## Cu2B4O7 [I41cd]
r²SCAN+U results
shear modulus: 33 GPa
E-modulus: 85 GPa

## Pt₄Te₇ [P3m1]
r²SCAN+rVV10 results
shear modulus: 22 GPa
E-modulus: 57 GPa

## Sc6Rh8Pb3 [P-3m1]
r²SCAN results
shear modulus: 54 GPa
E-modulus: 141 GPa

## SrLaInSeS₃ [Pnma]
r²SCAN+rVV10 results
shear modulus: 31 GPa
E-modulus: 80 GPa

## Ca4PdSe3 [R-3m]
r²SCAN+rVV10 results
shear modulus: 32 GPa
E-modulus: 80 GPa

## Mg3RhW4O16 [P-1]
r²SCAN+U results
shear modulus: 64 GPa
E-modulus: 168 GPa

## ScPd₇ [I4/mmm]
r²SCAN results
shear modulus: 51 GPa
E-modulus: 140 GPa

## IrCu₃ [Pnma]
r²SCAN results
shear modulus: 70 GPa
E-modulus: 187 GPa

## Sc6Ti3C8 [P-31m]
r²SCAN results
shear modulus: 92 GPa
E-modulus: 232 GPa

## Sr2RuO5 [Pnma]
r²SCAN results
shear modulus: 50 GPa
E-modulus: 129 GPa

## ScTcN₂ [Pnma]
r²SCAN results
shear modulus: 166 GPa
E-modulus: 410 GPa

## BeSnO₃ [R3̄c]
r²SCAN results
shear modulus: 111 GPa
E-modulus: 284 GPa

## Sc₃TiAs₄ [Cmmm]
r²SCAN results
shear modulus: 66 GPa
E-modulus: 161 GPa

## Ti₂Co₂Au₂Al [I4/mmm]
r²SCAN results
shear modulus: 44 GPa
E-modulus: 121 GPa

## TiVO₄(OH) [P2₁/c]
r²SCAN+U+rVV10 results
shear modulus: 48 GPa
E-modulus: 118 GPa

## LiAlSi₇C₈ [Cm]
r²SCAN+rVV10 results
shear modulus: 183 GPa
E-modulus: 425 GPa